reaction Ru(cymene)(chd)* → Ru(chd)* + cymene* on Ru(0001) precovered with 5.0 O per nm², 1.59 nm² cell, chd: 1,3-cyclohexadiene, cymene: p-cymene by rev-vdW-DF2 (remark: this method missed its lab check on clean surfaces' barriers; any barrier to entering the layer is left out; DFT didn't follow the whole path) -> energy of the transition state relative to the gas-phase reactant -0.51 eV
the reaction MoO2I2* → MoO2I* + I* on Mo(110) precovered with 10.7 H per nm², 1.12 nm² cell by RPBE//rev-vdW-DF2 -> energy of the transition state relative to the gas-phase reactant -2.33 eV, energy of the transition state less that on the clean surface, both relative to the gas 1.36 eV
reaction Rh(MeCp)(chd)* → Rh(MeCp)* + chd* on Rh(211) precovered with 7.9 O per nm², 1.78 nm² cell, chd: 1,3-cyclohexadiene by RPBE//rev-vdW-DF2 (remark: the barrier may be too high, as the path starts above the reactants' lowest state; the surface itself rearranges; the layer rearranges into a higher form than its reference, and a lower one may exist) -> energy of the transition state relative to the gas-phase reactant 3.24 eV